{"formula": "GaAl5N6", "sg": "Cm", "case": "neutral N vacancy (site 4 of 6), 24-atom cell, from the pure elements", "xc": "DFT (PBE)", "defect formation energy [eV]": 4.22}
{"formula": "cubic Fe7Ru", "sg": "Im-3m, #229", "case": "neutral Fe on the Ru site, 32-atom cell, Ru-rich", "xc": "MACE-MPA-0 (machine-learned potential)", "defect formation energy [eV]": -0.54}
{"formula": "2H-S2W", "sg": "P63/mmc, #194", "case": "neutral W on the S site, 24-atom cell, W-rich", "xc": "rev-vdW-DF2", "defect formation energy [eV]": 4.99}
{"formula": "monoclinic Ge2Si4Ta3", "sg": "C2, #5", "case": "neutral Ge on the Si site (next to 2 Ge, 7 Si and 5 Ta), 27-atom cell, from the pure elements", "xc": "MACE-MPA-0 (machine-learned potential)", "defect formation energy [eV]": 0.44}
{"formula": "Li", "sg": "Im-3m", "case": "neutral Li vacancy, 54-atom cell, from the pure elements", "xc": "DFT (PBEsol)", "defect formation energy [eV]": 0.57, "experiment": "Li (Im-3m): vacancy formation energy 0.48 eV (high end of differing experimental values)"}
{"formula": "wurtzite GaN", "case": "neutral N vacancy, 36-atom cell, Ga-rich", "xc": "PET-OMat-S (machine-learned potential)", "defect formation energy [eV]": 1.78}
{"formula": "tetragonal FeZr2", "sg": "I4/mcm, #140", "case": "neutral H interstitial, 24-atom cell, Zr-rich", "xc": "r2SCAN+SOC", "remark": "doubtful: it includes the strain energy of another functional's geometry", "defect formation energy [eV]": -0.38}
{"formula": "rhombohedral ordered In0.5Al0.5Sb", "sg": "R3m, #160", "case": "neutral In vacancy, 28-atom cell, from the pure elements", "xc": "DFT (PBEsol)", "defect formation energy [eV]": 2.09}
{"formula": "monoclinic Cd3Cu2O8Sn3", "sg": "C2, #5", "case": "neutral Sn vacancy (site 1 of 2), 32-atom cell, from the pure elements", "xc": "DFT (PBEsol)", "defect formation energy [eV]": 1.18}
{"formula": "InGa3Te2S2", "sg": "P3m1", "case": "neutral S-on-Te antisite (site 1 of 2), 32-atom cell, from the pure elements", "xc": "DFT-LDA", "remark": "doubtful: it includes the strain energy of another functional's geometry", "defect formation energy [eV]": -0.79}
{"formula": "monoclinic Al2GaInP4", "sg": "Pm, #6", "case": "neutral In self-interstitial, 32-atom cell, from the pure elements", "xc": "DFT (PBE)", "remark": "doubtful: it includes the strain energy of another functional's geometry", "defect formation energy [eV]": 3.45}
{"formula": "tetragonal ordered Hf0.75Zr0.25O2", "sg": "I-42m, #121", "case": "neutral O vacancy (next to 2 Hf), 24-atom cell, from the pure elements", "xc": "vdW-DF-cx", "remark": "doubtful: it includes the strain energy of another functional's geometry", "defect formation energy [eV]": 6.38}
{"formula": "cubic F6NbZr", "sg": "Fm-3m, #225", "case": "neutral Zr vacancy, 32-atom cell, from the pure elements", "xc": "DFT (PBE)", "defect formation energy [eV]": 0.22}
{"formula": "monoclinic AlCu3In2O6", "sg": "C2/m, #12", "case": "neutral Cu vacancy (4-fold site), 36-atom cell, from the pure elements", "xc": "DFT (PBE)", "remark": "doubtful: it includes the strain energy of another functional's geometry", "defect formation energy [eV]": 0.99}
{"formula": "reidite (ZrSiO4)", "sg": "I41/a", "case": "neutral O vacancy, 24-atom cell, from the pure elements", "xc": "r2SCAN meta-GGA", "defect formation energy [eV]": 6.22}
{"formula": "Cl2Cu2P2W", "case": "neutral Cl vacancy in a sheet, 28-atom cell, from the pure elements", "xc": "r2SCAN meta-GGA", "defect formation energy [eV]": 3.03}
{"formula": "hexagonal MoSeTe", "sg": "P-6m2, #187", "case": "neutral Te vacancy, 24-atom cell, from the pure elements", "xc": "rev-vdW-DF2", "defect formation energy [eV]": 2.30}
{"formula": "monoclinic Ge5Si9", "sg": "C2, #5", "case": "neutral Ge vacancy (site 1 of 3), 28-atom cell, Si-rich", "xc": "WC", "remark": "doubtful: it includes the strain energy of another functional's geometry", "defect formation energy [eV]": 3.58}
{"formula": "rhombohedral BiGeSbTe4", "sg": "R3m, #160", "case": "neutral Te on the Ge site, 28-atom cell, from the pure elements", "xc": "DFT-LDA", "defect formation energy [eV]": 0.93}
{"formula": "tetragonal AlGa2N4Sc", "sg": "P-42m, #111", "case": "neutral Al vacancy, 32-atom cell, from the pure elements", "xc": "MACE-MPA-0+D3(BJ) (machine-learned potential)", "defect formation energy [eV]": 7.44}
{"formula": "rhombohedral GeSb2Te4", "sg": "R-3m, #166", "case": "neutral Sb vacancy, 28-atom cell, from the pure elements", "xc": "DFT (PBE)", "defect formation energy [eV]": 0.61}
{"formula": "monoclinic ordered Cd0.2Zn0.8S", "sg": "Cm, #8", "case": "neutral Cd on the Zn site (site 1 of 4), 30-atom cell, from the pure elements", "xc": "DFT (PBEsol)", "defect formation energy [eV]": 0.47}
{"formula": "trigonal GaLaTe3", "sg": "P3m1, #156", "case": "neutral La vacancy, 35-atom cell, from the pure elements", "xc": "MACE-MPA-0 (machine-learned potential)", "remark": "doubtful: it includes the strain energy of another functional's geometry", "defect formation energy [eV]": 4.83}
{"formula": "orthorhombic Al6Fe", "sg": "Cmcm, #63", "case": "neutral B interstitial, 28-atom cell, Al-rich", "xc": "DFT (PBEsol)", "defect formation energy [eV]": 1.52}